r²SCAN + T-matrix and Boltzmann transport predicts that Te on C's site in C (space group Fd-3m) (charge -1, 1 unpaired electron, Te relaxed off the site, no free-carrier scattering, 1e20 defects/cm³) (remark: this method missed its lab check on dopants that give free carriers; leaves out scattering by the defect's spin or reorientation) has a phonon thermal conductivity at 200 K of 512 W/mK, a phonon thermal conductivity at 400 K of 297 W/mK and a phonon thermal conductivity at 600 K of 282 W/mK.

r²SCAN+rVV10//rev-vdW-DF2 predicts that the reaction Co(PF3)3* → Co(PF3)2* + PF3* on Al/Co-terminated CoAl(110) (remark: the same calculation in rev-vdW-DF2 missed its lab check; the program warned about an electronic state; the barrier may be far too high, as the path may not begin at the reactant's lowest pose; only an estimate, as no saddle converged; the slab's lower magnetic state isn't used) has a barrier height from the adsorbed reactant to the transition state of 0.43 eV.

PBEsol on HSE06 geometries gives substitutional carbon on the oxygen site adjacent to substitutional carbon on the oxygen site (C_O–C_O) in monoclinic HfO2 (charge +1, spin 1/2, on the O site with 3 Hf at a mean 2.08 Å and the O site with 3 Hf at a mean 2.08 Å, about C1 symmetry, nucleus: O with 4 Hf at 2.10 to 2.29 Å, 3.63 Å from the atom with the most spin) an isotropic hyperfine interaction with the oxygen-17 nucleus of -4.04 MHz, a uniaxial hyperfine constant b of the oxygen-17 nucleus (A∥ = a + 2b) of -1.99 MHz, a ¹⁷O NQCC of 0.67 MHz and a Voronoi atomic spin population ρ of 0.017 electrons.

LAK on r²SCAN geometries predicts that an O atom (bonded to 3 Ga; 3.96 Å from the defect) at interstitial H (charge +1; as a hydroxyl; nearest metals Ga at 2.4 Å, Ga at 2.5 Å, Ga at 3.0 Å, Ga at 3.3 Å and Ga at 3.4 Å) in Ga2O3 with an amorphous structure (remark: such values missed their lab check; a learned potential made the glass) has a ¹⁷O NMR quadrupolar coupling parameter C_Q of 5.30 MHz.

r²SCAN + harmonic transition-state theory gives O migration by the interstitial mechanism in Hf (space group P63/mmc) (in the fastest direction, nearly isotropic, under 1 bar of O2, as if the solution stayed dilute and no compound formed) (remark: this method missed its lab check on diffusivities; beyond the dilute limit, so only a formal value) a log10 permeability in atoms/(m·s) at 100 °C of 68.5, a log10 permeability in atoms/(m·s) at 400 °C of 46.0 and a log10 permeability in atoms/(m·s) at 800 °C of 35.6.

rev-vdW-DF2 gives CHNH adsorbed on Al/Ir-terminated IrAl(110) (remark: this method missed its lab check) a reaction energy to form it from the gases CH4, NH3 and H2 of 1.06 eV.

ωB97M-V//PBE0-D3(BJ) predicts that the gas-phase reaction Sc(nPr)3 → Sc(nPr)2 + nPr (remark: not checked against measurements) has a BDE at 298 K of 291.1 kJ mol⁻¹, a Gibbs free energy change of the reaction at 298 K and 1 bar of 230 kJ mol⁻¹, a Gibbs free energy change of the reaction at 500 K and 1 bar of 188 kJ mol⁻¹ and a Gibbs free energy change of the reaction at 700 K and 1 bar of 147 kJ mol⁻¹.

HSE06 on r²SCAN geometries predicts that an O atom (bonded to 2 In and 2 Zn; 2.94 Å from the defect) at interstitial H (charge +1; as a hydroxyl; nearest metals Zn at 2.4 Å, In at 2.6 Å, In at 2.6 Å, Ga at 2.9 Å and Ga at 3.0 Å) in amorphous mixed oxide of indium, gallium and zinc in the atomic proportions 1:2:1 (remark: such values missed their lab check; a learned potential made the glass) has a ¹⁷O NMR quadrupolar coupling parameter C_Q of 1.98 MHz.

r²SCAN+rVV10 predicts that the reaction O-H* + MoO2Br2 → O-MoO2Br* + HBr on OH-terminated amorphous SiO2 (4.1 OH nm⁻²) (A = 1.45 nm² per cell) (remark: not checked against measurements; one patch of a glass that a learned potential made; the slab has a lower form) has an energy of the adsorbed products relative to the separated reactants of -0.22 eV, a reaction energy from the separated reactants to the separated products of 0.16 eV and an E_des of the gaseous product of 0.38 eV.

PBE0-D3(BJ) gives the gas-phase reaction Ba(OiPr)2 → Ba(OiPr) + OiPr (remark: not checked against measurements) a BDE at 298 K of 372.9 kJ mol⁻¹ and an entropy of reaction, ΔS_rxn (T = 298 K, P = 1 bar) of 156 J/(mol K).

scalar-relativistic CCSD(T) gives an isolated pair of neutral Li and N atoms (lowest electronic state found, spin-unrestricted) (remark: unlike r2SCAN's) a number of unpaired electrons (n_α − n_β) at r = 1.1 Å of 0.00.

transition-state theory on PBEsol with r²SCAN+rVV10's prefactor predicts that an isolated Ir adatom at the B-type step (triangular microfacet) on Cu(111) (remark: the same calculation in r2SCAN+rVV10 missed its lab check on barriers; the adatom is metastable, as it's lower once it enters or rearranges the surface) has a downhill hop rate across the step edge, per path, 25 °C of 2.1e-07 s⁻¹, a downhill hop rate across the step edge, per path, 100 °C of 0.0014 s⁻¹, a downhill hop rate across the step edge, per path, 250 °C of 30 s⁻¹ and a downhill hop rate across the step edge, per path, 400 °C of 7700 s⁻¹.

PBE0-D3(BJ)/SMD//B3LYP-D4 with 12 explicit outer waters gives [Ni(NH3)2(H2O)4]²⁺ + NH3 ⇌ [Ni(NH3)3(H2O)3]²⁺ + H2O in water (remark: the same calculation in ωB97M-V/SMD missed its lab check; the method's mean absolute error on like measurements is 2.2 log units) a log K for binding at 25 °C of 3.4.

harmonic transition-state theory on rev-vdW-DF2 gives the dissociation of adsorbed Ti(CH2)Cl3 into adsorbed TiCl3 and CH2 on Si-terminated C49 TiSi2(021) (lattice parameters a < c < b) (remark: this method missed its lab check on barriers; the surface itself rearranges) a log10 of the backward rate constant in site⁻¹ s⁻¹ at 300 °C and unit coverages of 6.4.

HSE gives Ge on La's site next to a vacancy of O in hexagonal La2O3 (space group P-3m1) (in its lowest form at each charge) (remark: not checked against measurements) a (-/+) CTL above the VBM of 4.10 eV, a dε(+1/-1)/dP, referenced to the VBM of 17 meV/GPa and a pressure derivative of the (+1/-1) level depth below the conduction-band minimum of -12 meV/GPa.

rev-vdW-DF2 gives the band of the rock of SiH2 bonded to C and Ge (mixed with the rock of CH3 bonded to Si; one mode per cell) at the reacting site after the step SiH3CH3(g) → SiH2CH3* + H* (at neighbouring atoms of two dimers in one row (bare Si and bare Ge)) on clean Si(001)-2×1 (2.4 nm² cell) (remark: the product may have lower forms) a band position (harmonic approximation) of 430 cm^-1.

ωB97M-V//ωB97X-D3(BJ) predicts that gaseous Rh(thd) (name: (2,2,6,6-tetramethyl-3,5-heptanedionato)rhodium) (remark: not checked against measurements; a ground state's spin is unsure; spin-contaminated) has a vertical ionisation energy (VIE) of 6.94 eV, an ionization energy (adiabatic) of 6.82 eV, a vertical electron affinity of 0.34 eV, an adiabatic electron affinity (EA_a) of 0.63 eV and a VDE of the anion of 0.71 eV.

r²SCAN + dilute-defect thermodynamics predicts that a ruthenium vacancy (V_Ru) in Ru1 Si1 (space group Pm-3m, cubic) (remark: not checked against measurements) has a low-T effective defect formation energy, E_f^eff, for the on-stoichiometry crystal of 0.37 eV.

HSE06-D3(BJ)//r²SCAN+rVV10 gives the reaction Ru(tmm)(CO)3 → RuC7H6O3* (in which its C bonds to the surface's O; Ru(tmm)(CO)3 = tricarbonyl(trimethylenemethane)ruthenium) on hydroxylated m-ZrO2(-111), bridging OH coverage 4.5 nm⁻² (A = 1.33 nm² per cell) (remark: r2SCAN+rVV10 missed its lab check on barriers) a reaction barrier from the adsorbed state of 0.82 eV and a ΔE_TS (vs. separated reactants) of -0.06 eV.

r²SCAN predicts that a nitrogen self-interstitial adjacent to a nitrogen self-interstitial (N_i–N_i) in Ga1 N1 (charge +2, Cs symmetry, local vibrational mode: the 2nd highest of 8 found about its light atoms, shared by the defect's N and N) (remark: the defect has a further local mode, which wasn't calculated) has a harmonic wavenumber ν̃ of 1324 cm^-1, an ω_harm (¹⁴N → ¹⁵N at both defect N sites) of 1287 cm^-1 and an ω_harm (¹⁴N → ¹⁵N at an N 1.34 Å from the defect N) of 1317 cm^-1.

ωB97M-V/SMD//B3LYP-D4 gives the aqueous cleavage of the Ge-N bond of Ge(OH)3-NHGeH3 (a cluster model of germanium oxynitride) by HCl (associative route in 1 M pre-associated etchant with 3 extra explicit solvent waters) (remark: this method missed its lab check) an E_elec(RC) rel. to isolated reactants of -96.3 kJ mol⁻¹, an electronic energy of the first saddle point (Ge–Cl bond formation) measured from the separated reactants of -86.2 kJ mol⁻¹, an electronic energy of the adduct intermediate relative to the separated reactants of -99.8 kJ mol⁻¹, an electronic energy of TS2 (Ge-N bond cleavage) relative to the separated reactants of -53.9 kJ mol⁻¹ and an electronic energy of the post-reactive complex measured from the reactants at infinite separation of -111.2 kJ mol⁻¹.

r²SCAN + spin-orbit coupling + Boltzmann transport with a constant mean free path gives YCuSb2 (space group P4/nmm) (r2SCAN structure) (remark: not checked against measurements) a three-axis average of the transverse orbital MR at a field-mean free path product of 100 T nm of 2.1 %, a three-axis average of the transverse orbital MR at a field-mean free path product of 1000 T nm of 61 %, an orbital magnetoresistance with field parallel to current (average of three axes, B times mean free path = 100 T nm) of 1.3 % and an orbital magnetoresistance with field parallel to current (average of three axes, B times mean free path = 1000 T nm) of 28 %.

HSE06 on r²SCAN geometries predicts that an O atom (bonded to 2 In and 1 Ga; 3.47 Å from the defect) at an O vacancy holding one H (charge +1; as H on metal; the missing O was bonded to 1 In and 2 Ga; nearest metals Ga at 1.8 Å, Ga at 2.2 Å, In at 2.3 Å, In at 3.2 Å and Ga at 3.2 Å) in a-InGaO (In:Ga = 3:1) (remark: such values missed their lab check; a learned potential made the glass) has a ¹⁷O NMR quadrupolar coupling parameter C_Q of 5.22 MHz.

PBE0-D3(BJ)//ωB97X-D3(BJ) predicts that the gas-phase dissociative ionization e⁻ + BMe(OMe) → BMe⁺ + OCH3 + 2 e⁻ (remark: not checked against measurements) has a thermochemical threshold at 0 K of 13.33 eV.

HSE06 ΔSCF on r²SCAN geometries predicts that a Zn atom (with a share of the trapped electrons; neighbours O at 1.95, 1.97 and 2.01 Å; nearest metal Ga at 2.56 Å; 1.66 Å from the defect) at an O vacancy (charge 0; the missing O was bonded to 1 In, 1 Ga and 2 Zn; nearest metals Zn at 1.7 Å, Zn at 1.7 Å, Ga at 1.7 Å, In at 2.4 Å and In at 3.4 Å) in a-InGaZnO4 (cooling rate 270 K/ps) (remark: not checked against measurements; a learned potential made the glass; includes a lasting rearrangement of the glass) has a Zn 2p chemical shift in binding energy, referenced to the average of all Zn sites in the defect-free film of -0.47 eV.

transition-state theory on ωB97M-V//r²SCAN+rVV10 with a CCSD(T) cluster correction gives the reaction O-H* + SiH3(NiPr2) → O-SiH3* + HNiPr2 (first ligand exchange) on 2×1-reconstructed Ge(100) with OH and H sharing each dimer and no alternation of the OH side along the row (A = 1.28 nm² per surface cell) (remark: r2SCAN+rVV10 missed its lab check on barriers; a higher saddle may lie on the way) a log10 k (s⁻¹) for barrier crossing from the adsorbed state, 100 °C of 4.0, a log10 k (s⁻¹) for barrier crossing from the adsorbed state, 200 °C of 5.7, a log10 k (s⁻¹) for barrier crossing from the adsorbed state, 300 °C of 6.8 and a log10 k (s⁻¹) for barrier crossing from the adsorbed state, 400 °C of 7.6.

a collision-limit estimate on ωB97M-V//PBE0-D3(BJ) gives the gas-phase reaction ScCl3(NHMe2) → ScCl3 + HNMe2 (remark: not checked against measurements) an upper limit of log10 k∞ (k∞ in s⁻¹) at 200 °C of -0.9, an upper limit of log10 k∞ (k∞ in s⁻¹) at 300 °C of 2.4 and an upper limit of log10 k∞ (k∞ in s⁻¹) at 400 °C of 4.8.

PBE0-D3(BJ) gives the gas-phase reaction Cu(acac)(NH3) → Cu(acac) + NH3 (acac: acetylacetonato) (remark: this method missed its lab check) a BDE at 298 K of 114.7 kJ mol⁻¹ and an entropy of reaction, ΔS_rxn (T = 298 K, P = 1 bar) of 128 J/(mol K).

PBE0-D3(BJ) on r²SCAN+rVV10 geometries predicts that the reaction Si-F + H2O → Si-OH + HF of one molecule with one Si-F bond in amorphous fluorinated silicon oxide (SiOF) with 7 at.% fluorine (simulation cell Si36F8O68) (for one reaction site picked to give a low-energy transition state, where F bonded to 1 Si is displaced from Si bonded to 1 F and 3 O, breaking a 1.59 Å bond) (remark: the same calculation in r2SCAN+rVV10 missed its lab check on reaction energies; the glass is a bond-switching model) has a net reaction energy (zero at infinitely separated molecule and glass, byproduct evolved as free gas, exothermic negative) of 0.24 eV.

HSE06 (partly with r²SCAN force constants) + T-matrix and Boltzmann transport gives substitutional carbon on the antimony site (C_Sb) in Ga1 Sb1 (charge -1, defect conc. 1E20 cm-3, w/o free-carrier scattering) (remark: the same calculation in r2SCAN missed its lab check on dopants that give free carriers) a mean phonon-defect scattering rate τ⁻¹ at 0.5 THz from the mass perturbation V_M alone of 0.038 ns⁻¹, a mean phonon-defect scattering rate τ⁻¹ at 1 THz from the mass perturbation V_M alone of 0.63 ns⁻¹, a mean phonon-defect scattering rate τ⁻¹ at 1.5 THz from the mass perturbation V_M alone of 5.2 ns⁻¹, a mean phonon-defect scattering rate τ⁻¹ at 2 THz from the mass perturbation V_M alone of 24 ns⁻¹ and a mean phonon-defect scattering rate τ⁻¹ at 3 THz from the mass perturbation V_M alone of 55 ns⁻¹.

HSE06 on r²SCAN+rVV10 geometries gives Mg+Ta co-substituted rocksalt AlN (cation-site fractions: 4.17% Mg, 2.08% Ta) (zero stress, one Al45Mg2TaN48 special quasirandom structure (SQS)) (remark: not checked against measurements) a VBO vs. wurtzite phase, anion-site alignment of 0.72 eV and a lowest unoccupied level relative to that of the wurtzite phase, aligned at the anions of -0.27 eV.

PBEsol on r²SCAN geometries gives the generalized stacking fault at half of the 1/6[11-2] displacement on (111) in a random fcc Cu0.917Ga0.083 alloy (local composition same as the bulk alloy (unsegregated)) (remark: not checked against measurements) a generalised stacking fault energy of 158 mJ/m².